a free-standing (111) film of 6 cation layers cut from polar orthorhombic (Pca21) HfO2, polar axis c, with 1 × (OH⁻ added on the positive face and H⁺ added on the negative face), doped with 2 Y for Hf and 1 O vacancy per 45 Å² cell, dopants in the outermost cation layer at the polarization's negative face
functional: r²SCAN+rVV10
remark: not checked against measurements; includes a lasting rearrangement of the host; sensitive to the arrangement of H
E_vac offset change vs. undoped film (P+ face minus P− face): 1.00 eV

unsupported 6-cation-layer (001) slab cleaved from ferroelectric o-ZrO₂ (Pca21), P along [001], 1×2 supercell, 2 each of OH⁻ on the (+) polar surface and H⁺ on the (−) polar surface, Zr-site doping with 2 Lu plus 1 O vacancy per 53 Å² supercell, Lu in cation layer 1 counted from the (+) surface
functional: r²SCAN+rVV10
remark: not checked against measurements; sensitive to the arrangement of H
E_vac offset change vs. undoped film (P+ face minus P− face): 0.59 eV

(0001) slab in vacuum with 7 cation layers cleaved from bulk wurtzite AlN (space group P6_3mc), 2×2 supercell, 3 × (OH⁻ on the +P face, H⁺ on the −P face), 1 Sc_Al per 33 Å² cell in the outermost +P cation layer
functional: r²SCAN+rVV10
remark: not checked against measurements; includes a lasting rearrangement of the host; sensitive to the arrangement of H
E_vac offset change vs. undoped film (P+ face minus P− face): 0.04 eV

unsupported 6-cation-layer (001) slab cleaved from ferroelectric o-ZrO₂ (Pca21), polarization along c, 1×2 cell, OH⁻-capped positive face and H⁺-capped negative face with 2 of each per cell, 1 Sn replacing Zr per 53 Å² cell, dopants at the film center
functional: LDA on r²SCAN+rVV10 geometries
remark: not checked against measurements; sensitive to the arrangement of H; its sign can depend on which middle layer the dopants took
E_vac offset change vs. undoped film (P+ face minus P− face): 0.12 eV

a free-standing (001) film of 6 cation layers cut from polar orthorhombic (Pca21) ZrO2, polar axis c, 1×2 cell, with 2 × (OH⁻ added on the positive face and H⁺ added on the negative face), doped with 1 Al for Zr and 1 F for O per 53 Å² cell, dopants in the outermost cation layer at the polarization's positive face
functional: r²SCAN+rVV10
remark: not checked against measurements; sensitive to the arrangement of H
E_vac offset change vs. undoped film (P+ face minus P− face): -0.09 eV

slab model of the tetragonal HfO₂ (101) surface (P42/nmc, free-standing, 6 cation layers), indexed on a 3.6 × 3.6 × 5.2 Å cell, with 2 H2O taken up on each face, doped with 1 La for Hf and 1 interstitial H per 45 Å² cell, dopants in the second cation layer at the face with the lower vacuum level before doping
functional: r²SCAN+rVV10
remark: not checked against measurements; the doped film is only metastable; sensitive to the arrangement of H
doping-induced shift in the vacuum-level offset (high-E_vac side minus low-E_vac side, as assigned before doping): 0.86 eV

a free-standing (111) film of 6 cation layers cut from polar orthorhombic (Pca21) HfO2, polar axis c, 1×2 cell, with 2 × (OH⁻ added on the positive face and H⁺ added on the negative face), doped with 1 Si for Hf per 90 Å² cell, dopants in the outermost cation layer at the polarization's negative face
functional: LDA on r²SCAN+rVV10 geometries
remark: not checked against measurements; sensitive to the arrangement of H
E_vac offset change vs. undoped film (P+ face minus P− face): -0.28 eV

unsupported 6-cation-layer (001) slab cleaved from ferroelectric o-ZrO₂ (Pca21), polarization along the c axis, 1×2 cell, 2 added OH⁻ ions on the positive face and 2 added H⁺ ions on the negative face, 1 Ta_Zr with 1 N_O in the 53 Å² cell, dopants in the middle layers
functional: r²SCAN+rVV10
remark: not checked against measurements; sensitive to the arrangement of H; its sign can depend on which middle layer the dopants took
E_vac offset change vs. undoped film (P+ face minus P− face): -0.08 eV

(0001) slab in vacuum with 7 cation layers cleaved from bulk wurtzite GaN (space group P6_3mc), 2×2 supercell, 3 × (OH⁻ on the +P face, H⁺ on the −P face), 1 In_Ga per 35 Å² cell in the outermost +P cation layer
functional: r²SCAN on r²SCAN+rVV10 geometries
remark: not checked against measurements; sensitive to the arrangement of H
E_vac offset change vs. undoped film (P+ face minus P− face): 0.11 eV

(0001) slab in vacuum with 7 cation layers cleaved from bulk wurtzite ZnO (space group P6_3mc), 2×2 supercell, 2 OH⁻ added on the face P points toward and 2 H⁺ on the opposite face, 1 substitutional Ca_Zn per 36 Å² in the outermost cation layer of that opposite face
functional: r²SCAN on r²SCAN+rVV10 geometries
remark: not checked against measurements; sensitive to the arrangement of H
E_vac offset change vs. undoped film (P+ face minus P− face): 0.04 eV

(0001) slab in vacuum with 7 cation layers cleaved from bulk wurtzite AlN (space group P6_3mc), 2×2 surface cell, positive face with 3 OH⁻ added, negative face with 3 H⁺ added, 1 In replacing Al per 33 Å² cell, located in the middle layers
functional: PBEsol on r²SCAN+rVV10 geometries
remark: not checked against measurements; sensitive to the arrangement of H; its sign can depend on which middle layer the dopants took
E_vac offset change vs. undoped film (P+ face minus P− face): -0.23 eV

unsupported 6-cation-layer (111) slab cleaved from ferroelectric o-Hf₀.₅Zr₀.₅O₂ (Pca21), polar axis c, Hf and Zr in alternate planes, with 1 × (OH⁻ added on the positive face and H⁺ added on the negative face), doped with 2 La for Hf and 1 O vacancy per 45 Å² cell, dopants in the middle layers
functional: r²SCAN on r²SCAN+rVV10 geometries
remark: not checked against measurements; the doped film is only metastable; sensitive to the arrangement of H; its sign can depend on which middle layer the dopants took
E_vac offset change vs. undoped film (P+ face minus P− face): 0.00 eV

a free-standing (-111) film of 6 cation layers cut from monoclinic (P21/c) Hf0.5Zr0.5O2, Hf and Zr in alternate planes, with 2 H2O taken up on each face, doped with 2 Y for Hf and 1 O vacancy per 44 Å² cell, dopants in the middle layers
functional: r²SCAN on r²SCAN+rVV10 geometries
remark: not checked against measurements; sensitive to the arrangement of H; its sign can depend on which middle layer the dopants took
doping-induced shift in the vacuum-level offset (high-E_vac side minus low-E_vac side, as assigned before doping): -0.22 eV

substrate-free ZrO₂ film 6 cation layers thick, cut parallel to the (1̄11) plane of the monoclinic P21/c crystal, with 2 H2O taken up on each face, doped with 2 N for O and 1 O vacancy per 44 Å² cell, dopants in the second cation layer
functional: LDA on r²SCAN+rVV10 geometries
remark: not checked against measurements; sensitive to the arrangement of H
change in E_vac(dopant side) − E_vac(far side) due to doping: 0.21 eV

substrate-free Hf₀.₅Zr₀.₅O₂ film 6 cation layers thick, cut parallel to the (1̄11) plane of the monoclinic P21/c crystal, Hf and Zr in alternate planes, with 2 H2O taken up on each face, doped with 2 Gd for Hf and 1 O vacancy per 44 Å² cell, dopants in the middle layers
functional: LDA on r²SCAN+rVV10 geometries
remark: not checked against measurements; sensitive to the arrangement of H; its sign can depend on which middle layer the dopants took
doping-induced shift in the vacuum-level offset (high-E_vac side minus low-E_vac side, as assigned before doping): 0.42 eV